Calculated properties

transition-state theory on r2SCAN+rVV10 gives MoOCl4 adsorbed on a full inhibitor layer of trimethoxy(propyl)silane (bound by Si(nPr)(OMe)3 + H* → SiC5H13O2* + CH4O; 2.8 per nm²), less one molecule per cell, on amorphous SiO2 with 4.1×10¹⁴ OH/cm² (1.45 nm² cell, gas at 10 Pa) (remark: not checked against measurements; one patch of a glass that a learned potential made; the slab has a lower form; with estimated vibrations) a log10 of the equilibrium fractional coverage by the intact molecule at 400 °C, ignoring reactions of -5.7. transition-state theory on r2SCAN+rVV10 gives tricarbonyl(trimethylenemethane)ruthenium adsorbed on a full inhibitor layer of ethanethiol (bound by EtSH → C2H5S* + ½ H2; 6.3 per nm²) on bare Ru(0001) (1.57 nm² cell, gas at 10 Pa) (remark: not checked against measurements; with estimated vibrations) a log10 of the equilibrium fractional coverage by the intact molecule at 250 °C, ignoring reactions of -10.3.